DFT results

Formula  Space group  System  Functional  Remark  Result
hexagonal La$_2$O$_3$  -  $\mathrm{Zr_{La}}$ center, spin-polarized, total moment 0 μB at charge state +1 and 1 μB at charge state 0, not the lowest-energy structure but a metastable one at charge state +1  HSE  the host also self-traps holes; such energies were too low in their lab check  vertical luminescence energy for valence-band hole capture, initial defect charge 0 3.62 eV
zinc blende BP  F-43m  $\mathrm{Hf_{B}}$ center  r²SCAN  -  Bader charge on Hf for defect charge state q = +1 1.67 e; Bader charge on Hf for defect charge state q = 0 1.61 e
clean (0001) surface of ruthenium  -  C atom (bonded to 3 H and Pt, and to Ru of the surface; one of 2 alike) of intact adsorbed Pt(MeCp)Me3, adsorbed at a surface density of 0.99 × 10¹⁴ per cm²  r²SCAN+rVV10  partly dissociated, with a bond stretched by over 18%; at best metastable, as a reacted form is lower  minimum bond distance r$_{min}$(C–H) 1.09 Å; longest C–H bond length 1.17 Å; internuclear distance of the carbon-platinum bond 2.10 Å; adsorbate–surface C–Ru bond length 2.42 Å; vertical distance above the highest heavy atom of the adsorbate-free surface 2.4 Å
the aqueous cleavage of the Si-O bond of Si(OH)3-OSiH3 (a cluster model of SiO2) by NH3  -  3 further explicit waters, etchant at 1 mol/L, associative path  PBE0-D3(BJ)/SMD//B3LYP-D4  this method missed its lab check  Gibbs energy of activation at 25 °C taken as the largest increase from the reactants or any preceding minimum 107.9 kJ/mol; log10 of the pseudo-first-order Eyring rate constant per bond in s⁻¹ at 25 °C and 1 mol/L etchant -6.1